First-principles data

c-BN, $\mathrm{Cr_{B}}$, net spin 2 μB at charge +1 and 3 μB at charge 0 by r²SCAN (remark: such values missed their lab check) => Franck–Condon relaxation energy in charge state +1 after a vertical transition from charge state 0 0.61 eV, Huang–Rhys S of the final charge state +1 after a vertical transition at the geometry of charge state 0 8.7, effective phonon frequency ħΩ for charge state +1 in the +1/0 configuration coordinate diagram 59 meV, Franck–Condon relaxation energy in charge state 0 after a vertical transition from charge state +1 0.60 eV, Huang–Rhys S of the final charge state 0 after a vertical transition at the geometry of charge state +1 8.3, effective phonon frequency ħΩ for charge state 0 in the +1/0 configuration coordinate diagram 61 meV
ordered Hf$_{0.5}$Zr$_{0.5}$O$_2$ [Pc], $\mathrm{Sc_{Hf}}$, net spin 2 μB at charge +1 and 1 μB at charge 0 by DD-r2SCAN (remark: the same atoms are lower as another defect; such values missed their lab check) => effective phonon frequency ħΩ for charge state +1 in the +1/0 configuration coordinate diagram 34 meV, Franck–Condon relaxation energy in charge state 0 after a vertical transition from charge state +1 1.33 eV, Huang–Rhys S of the final charge state 0 after a vertical transition at the geometry of charge state +1 31, effective phonon frequency ħΩ for charge state 0 in the +1/0 configuration coordinate diagram 37 meV, emission linewidth at 0 K for electron capture by the +1 charge state 0.57 eV
B diffusion into the Ru(10$\bar{1}$1) surface, 1.5 B atoms/nm², from its most stable site up to 2.15 Å deep to that 2.15 to 4.3 Å deep by RPBE on rescaled rev-vdW-DF2 geometries (remark: not checked against measurements; a host atom moved far off its site) => zero-point-exclusive overall barrier height 2.16 eV
wurtzite CdSe (P6₃mc) containing 1.1×10²¹ cm⁻³ of In on the Cd site (6.25% substitution), periodic array of neutral dopants, at the undoped r2SCAN+rVV10 lattice, no spin-orbit coupling by r²SCAN (remark: the same calculation in HSE06 missed its lab check) => calculated change in E$_g$ on adding as many electrons to the undoped host in jellium -0.033 eV, blue shift of the absorption edge of the undoped host at the same electron concentration in jellium 1.533 eV, electron effective mass from the plasma frequency (undoped host in jellium, same n) 0.469 mₑ, unscreened Drude plasma energy with the dopants replaced by jellium at the same free-electron density 1.80 eV
monoclinic HfO2 [P21/c], Os on Hf's site, charge 0, spin 1, about C1 symmetry, nucleus: O with 1 Os at 1.94 Å and 2 Hf at 2.06 to 2.17 Å, 1.94 Å from the atom with the most spin by r2SCAN on HSE06 geometries => ¹⁷O NQCC -3.90 MHz, Voronoi spin population of the atom 0.126 electrons
amorphous Ga-Zn-O with Ga:Zn = 1:5, Zn atom (bonded to 4 O; 3.51 Å from the defect) at an O vacancy (charge +2; the missing O was bonded to 1 Ga and 2 Zn; nearest metals Zn at 1.8 Å, Zn at 1.8 Å, Ga at 2.9 Å, Zn at 3.1 Å and Zn at 3.5 Å) by LAK on r2SCAN geometries (remark: such values missed their lab check; a learned potential made the glass) => zinc-67 quadrupolar coupling C_Q -20.3 MHz
amorphous In-Ga-O with In:Ga = 3:1, O atom (bonded to 3 In; 3.87 Å from the defect) at an O vacancy (charge +2; the missing O was bonded to 3 In and 1 Ga; nearest metals In at 2.0 Å, In at 2.0 Å, Ga at 2.2 Å, In at 2.6 Å and Ga at 3.7 Å) by LAK on r2SCAN geometries (remark: such values missed their lab check; a learned potential made the glass) => ¹⁷O quadrupolar coupling constant C_Q 4.40 MHz
the gas-phase protolysis SiH2I2 + CH3CH(CH3)OH → SiH2IOCH(CH3)2 + HI by ωB97X-D3(BJ) => new Si–O bond length in the first product 1.63 Å, Mayer bond order of the first product's new silicon–oxygen bond 1.21, Hirshfeld atomic charge of silicon in product 1 0.36 e, new H–I bond length in the second product 1.61 Å, H-I Mayer BO (bond formed, product 2) 0.99
amorphous HfO2 on amorphous InGa3Zn2O8, O atom (bonded to 1 H at 0.98 Å and 2 Hf at 2.11 to 2.18 Å; bonded to the added H; 5.2 Å into the amorphous HfO2 from the interface) at interstitial H (charge +1; 5.7 Å into the amorphous HfO2 from the interface) in a stack by r2SCAN ΔSCF on HSE06 geometries (remark: atoms' shifts narrowly missed their lab check; one small model of the interface; includes a wider rearrangement of the stack) => O 1s binding energy shift with respect to the same atom without the defect 1.69 eV
reaction Hf(MeCp)* + H* → Hf* + MeCpH* on Si-terminated HfSi(210) (axes b < c < a), MeCpH: 1-methylcyclopentadiene by RPBE//rev-vdW-DF2 (remark: this method puts whole depositions too far uphill) => reaction energy with each species adsorbed separately 2.41 eV
GeH$_3$-SiH$_3$ + ClO⁻ reaction in aqueous solution (Ge–Si bond oxidation, SiGe cluster model), 3 further explicit waters, etchant at 1 mol/L, an alternative to the lowest path found, multistep oxidation by ωB97M-V/SMD//B3LYP-D4 (remark: this method missed its lab check; the vibrations don't confirm a saddle; only the oxidant's O transfer was searched, and its Cl transfer may be much faster; ωB97M-V's barriers for Ge and SiGe are far above those from measured etch rates) => Gibbs energy of activation at 25 °C taken as the largest increase from the reactants or any preceding minimum 62.8 kJ mol⁻¹
an O vacancy near the interface of SiO2 on the polar faces of Al0.25Ga0.75N, 2.6 Å into the amorphous SiO2 from interface 1, the metal face, (0001), of Al0.25Ga0.75N against SiO2, at a site bonded to 2 Si by HSE (remark: one site in one model) => integrated spin density in charge state +2 0.00 Bohr magnetons, nearest Si–Si spacing across the vacancy for q = +2 3.98 Å
Al replacing Si at a Si dangling bond with two C and one N back bonds near the 4H-SiC(11$\bar{2}$0)/nitrided SiO$_2$ interface, 0.7 Å into the 4H-SiC from interface 2 by r²SCAN (remark: one site in one model; not checked against measurements) => passivation reaction energy (negative if exothermic) exchanging atoms with fcc Al and Si (Fermi level at mid-gap of 4H-SiC) -1.10 eV
gas-phase dissociation SeMe(tBu)⁻ (in loosely held pieces) → Se(tBu)⁻ + CH3 by ωB97M-V//ωB97X-D3(BJ) (remark: not checked against measurements; the ion is at best metastable) => dissociation energy D_0 0.29 eV
bare Mo(110) slab, O atom (bonded to C and Hf) of intact adsorbed Hf(OEt)4, coverage 0.65 per nm² by r2SCAN ΔSCF on r2SCAN+rVV10 geometries (remark: its lab check passed, but had no case like this) => O 1s core-level binding energy relative to E$_F$ (calibrated against one experimental peak) 531.38 eV
wurtzite AlN, $\mathrm{Va_{Al}}$-$\mathrm{Zr_{Al}}$ associate, charge +1, spin 3/2, about Cs symmetry, nucleus: N with 3 Al at 1.87 to 1.89 Å, with the most spin, mean of 2 alike by HSE (remark: the ground state is unsure) => smallest-magnitude principal value of the ¹⁴N hyperfine tensor -3.06 MHz, ¹⁴N principal hyperfine coupling constant (middle by magnitude) -3.12 MHz, ¹⁴N HFC tensor principal value of greatest magnitude 34.5 MHz, core polarisation term of the ¹⁴N isotropic HFCC -12.5 MHz
reaction Ir(C2H4)2(acac)* + H* → Ir(C2H4)2* + Hacac* on Ir(211), Hacac: acetylacetone (enol), acac: acetylacetonate by rev-vdW-DF2 (remark: this method missed its lab check; DFT didn't follow the whole path) => activation energy relative to the separately adsorbed reactants 0.81 eV
non-polar Pbcn phase of Hf$_{0.5}$Zr$_{0.5}$O$_2$ with 6.25% of the cations replaced by Y and 6.25% by Ta, clamped to the polar phase's (001) plane at -2% biaxial strain, in its own lowest orientation, one quasi-random Hf14Zr14Y2Ta2O64 cell by r2SCAN+rVV10 (remark: not checked against measurements) => energy above the polar Pca2_1 film 44.6 meV per formula unit
aluminum adatom on zirconium (0001) by GGA-PBEsol => nearest Zr neighbor distance at the minimum-energy binding site 2.77 Å, height above the topmost atom of the clean surface at the most stable adsorption site 2.07 Å, abs(μ$_{spin}$) on the adatom (Hirshfeld, lowest site) 0.00 Bohr magnetons
the aqueous cleavage of the Si-O bond of Si(GeH3)3-OH (a cluster model of SiGe) by HF2⁻, 3 further explicit waters, etchant at 1 mol/L, associative path by PBE0-D3(BJ)/SMD//B3LYP-D4 (remark: this method missed its lab check; the change with temperature is unreliable) => log10(k$_{Eyring}$/s⁻¹) per bond at 80 °C with 1 mol/L etchant 2.8
c-BAs, $\mathrm{Cl_{i}}$, in the lowest form on its migration path by r²SCAN (remark: not checked against measurements) => trace of the relaxation volume tensor for q = -1, E$_F$ at the VBM 24.0 Å³, defect relaxation volume in charge state -1 at E$_F$ = E$_{CBM}$ 25.2 Å³
MoSi2(10-11) surface reaction SiFI3* → SiI3* + F* (hexagonal crystal structure, Si-terminated slab) by RPBE//rev-vdW-DF2 => E$_{TS}$ − E(gas-phase reactant) 1.41 eV
Sr-doped antipolar orthorhombic Pbca Hf$_{0.5}$Zr$_{0.5}$O$_2$ with 3.12% Sr on the cation sites and 1.56% charge-compensating O vacancies on the O sites, clamped to the polar phase's (001) plane at -2% biaxial strain, in its own lowest orientation, one quasi-random Zr16Hf15SrO63 cell by HSE06 on r2SCAN+rVV10 geometries (remark: not checked against measurements) => top of the occupied states relative to that of the polar orthorhombic Pca2_1 film, anion-aligned -0.13 eV, E$_{CBM}$ − E$_{CBM}$(polar Pca21 film), aligned at the anions 0.17 eV
the reaction Al(CH3)2Cl* + ZrI4* → Al(CH3)2ClI* + ZrI3* on Al-terminated D023-ZrAl3(110) by harmonic transition-state theory on r2SCAN+rVV10//rev-vdW-DF2 (remark: the same calculation in rev-vdW-DF2 missed its lab check on barriers; only an estimate, as no saddle converged) => base-10 logarithm of the per-site forward rate constant in s⁻¹ at 200 °C and unit coverages 0.4, base-10 logarithm of the per-site forward rate constant in s⁻¹ at 300 °C and unit coverages 2.7, base-10 logarithm of the per-site forward rate constant in s⁻¹ at 400 °C and unit coverages 4.3, log10 of the site-normalized backward rate constant in s⁻¹ at unit coverages, 300 °C 8.3